DFT results

crystal  symmetry  case  theory  remark  result
trigonal NbTaZr  P3m1, no. 156  -  TPSS  -  N(E) within ~0.2 eV of EF 1.432 states/eV per atom; mean Fermi speed 2.900 10⁵ m/s
YbRu3B2  P6/mmm  -  DFT-LDA  doubtful: the average over energy may be far from the value at the Fermi level itself, and can even change the other way  N(E) within ~0.2 eV of EF 1.635 states/eV per atom
hexagonal V2CSb  P6_3/mmc, no. 194  +4.5% biaxial strain in the (0001) plane  DFT (r2SCAN)  -  N(E) within ~0.2 eV of EF 0.884 states/eV per atom; elastic strain energy 51.53 meV per atom; ⟨σ∥⟩ (tension positive) 12.64 GPa
rhombohedral Sn6AuCu3  R-3m, no. 166  -2% uniaxial strain along [0001]  vdW-DF2  -  N(E) within ~0.2 eV of EF 0.418 states/eV per atom
trigonal Pt3TeS3Se2  P3m1, no. 156  -  r²SCAN+rVV10  -  N(E) within ~0.2 eV of EF 0.152 states/eV per atom
tetragonal NpAg4O5  I4/m, no. 87  -  hybrid DFT (HSE06)  -  N(E) within ~0.2 eV of EF 0.067 states/eV per atom
orthorhombic GaSr4Si3  Pmm2, no. 25  -  MS2  -  N(E) within ~0.2 eV of EF 0.290 states/eV per atom
hexagonal titanium(IV) carbide  P-6m2, no. 187  on the lattice of MoC  PBEsol+SOC  -  N(E) within ~0.2 eV of EF 0.217 states/eV per atom